Computed values

- Sc6OsTe2 (space group P-62m): DFT (r2SCAN) EFG tensor eigenvalue V_zz for Os 27.3 ×10²¹ V/m², electric field gradient asymmetry η at the osmium nucleus 0.00, absolute value of the nuclear quadrupole coupling constant of osmium 568 MHz, Os NQR frequency ν_NQR (highest line) 284 MHz
- Sc3RhPt2Ga3 (space group P-62m): DFT (r2SCAN) EFG tensor eigenvalue V_zz for Pt 42.5 ×10²¹ V/m², electric field gradient asymmetry η at the platinum nucleus 0.00
- Ba8CuAu3 (space group R-3m): r²SCAN+rVV10 EFG tensor eigenvalue V_zz for Au 2.68 ×10²¹ V/m², electric field gradient asymmetry η at the gold nucleus 0.05, absolute value of the nuclear quadrupole coupling constant of gold 35.5 MHz, Au NQR frequency ν_NQR (highest line) 17.7 MHz
- Pd6Pt2Cu (space group C2/m): DFT (r2SCAN) EFG tensor eigenvalue V_zz for Pt -1.95 ×10²¹ V/m², electric field gradient asymmetry η at the platinum nucleus 0.26